Computed values

DD-r2SCAN gives the (v_In–Mg_In) defect complex in bixbyite indium oxide [Ia-3, No. 206] (on the In site with 6 O neighbours at a mean 2.18 Å and the In site with 6 O neighbours at a mean 2.19 Å, net spin 3 μB at charge +1 and 2 μB at charge 0) (remark: the same atoms are lower as another defect; the carrier changes its orbital on the way; from an extrapolated curve; such barriers missed their lab check, and real ones can be far lower) a classical activation energy for electron capture at charge +1, from the CC diagram of 0.24 eV.
harmonic transition-state theory on RPBE//rev-vdW-DF2 gives the dissociation of adsorbed AlH(CH3)2 into adsorbed AlH(CH3) and CH3 on the Al-terminated Ni2Al3(10-11) surface a log10 of the forward rate constant in s⁻¹ at 200 °C of 8.7, a log10 of the forward rate constant in s⁻¹ at 300 °C of 9.2, a log10 of the forward rate constant in s⁻¹ at 400 °C of 9.6, a log₁₀(k_−1/s⁻¹), reverse step, per site with θ = 1 for each reacting adsorbate, T = 300 °C of 4.5 and a log10 of the reactive sticking probability at 300 °C of 0.0.
HSE06 on r2SCAN geometries gives an O atom (bonded to 2 In and 1 Ga; 3.11 Å from the defect) at an O vacancy holding one H (charge -1; as H on metal; the missing O was bonded to 2 In and 1 Ga; nearest metals Ga at 1.7 Å, In at 1.8 Å, In at 2.2 Å, Ga at 3.1 Å and Ga at 3.4 Å) in amorphous In-Ga-Zn oxide (In:Ga:Zn = 3:2:1) (remark: such values missed their lab check; a learned potential made the glass; it may ionize in a larger cell; metals trap two of the electrons, and in HSE06 such forms are almost never as stable as charge +1) a nuclear quadrupole coupling constant C_Q of ¹⁷O of 4.79 MHz.
rev-vdW-DF2 predicts that the reaction AlH2(dmap)* → AlH(dmap)* + H* on Al/Cu-terminated θ-CuAl2(101) (dmap: 1-dimethylamino-2-propoxide) (remark: this method puts whole depositions too far uphill; a bond is so stretched that an adsorbate may be little more than its pieces) has a reaction energy at infinite separation of the adsorbed species of -0.33 eV.